First-principles data

compound  symmetry  method  result
Br3InK2  #63  hybrid DFT (HSE06)  calculated direct gap Eg^dir 2.15 eV
SrIrGe2  Cmcm  DFT (r2SCAN)  average volume per atom 21 A^3/atom
AlOs3RuSi3  #146  DFT (r2SCAN)  attenuation length at a wavelength of 30.4 nm from time-dependent DFT 23.8 nm; attenuation length at a wavelength of 58.4 nm from time-dependent DFT 7.3 nm; TD-DFT reflectivity R at λ = 30.4 nm 1.03 %; TD-DFT reflectivity R at λ = 58.4 nm 36.0 %
AsH2K  #5  hybrid DFT (HSE06)  calculated band-gap energy 3.0 eV